DFT results

compound & system & functional & remark & result \\
\hline
MoOCl$_{3}$_ads + AlH$_{2}$_ads → AlH$_{2}$Cl_ads + MoOCl$_{2}$_ads over Mo(110) & - & r2SCAN+rVV10//rev-vdW-DF2 & the same calculation in rev-vdW-DF2 missed its lab check; only an estimate, as no saddle converged; further bonds break past the saddle & activation energy E$_{a}$ (reference: reactants adsorbed separately) 1.15 eV \\
β-Si$_{3}$N$_{4}$ (0001) surface with NH$_{2}$ and NH densities of 6.0 and 6.0 nm⁻², respectively & reaction N-AlMeCl* + NH3 → N-AlCl(NH2)* + CH4 (co-reactant's ligand exchange; following N-H* + AlMe2Cl → N-AlMeCl* + CH4; the grafted Al is bonded to one N and two NH2 of the surface), 1.50 nm² cell & rev-vdW-DF2//r2SCAN+rVV10 & r2SCAN+rVV10 missed its lab check on barriers & forward reaction barrier from the adsorbed state 1.37 eV; transition-state energy relative to the separated reactants 0.99 eV; reverse barrier from an intermediate 2.43 eV \\